First-principles data

Crystal; Case; Functional; Remark; ⁶⁷Zn quadrupolar coupling constant C_Q [MHz]; Electric field gradient asymmetry parameter
a-InGaZnO4 (low density, 5.24 g/cc); "Zn atom (bonded to 4 O; 3.52 Å from the defect) at an O vacancy holding one H (charge +1; as H on metal; the missing O was bonded to 1 In, 2 Ga and 1 Zn; nearest metals Ga at 2.0 Å, Ga at 2.0 Å, Zn at 2.1 Å, In at 2.4 Å and Zn at 3.7 Å)"; r²SCAN; "such values missed their lab check; a learned potential made the glass; the structure isn't a minimum in HSE06"; 19.4; 0.18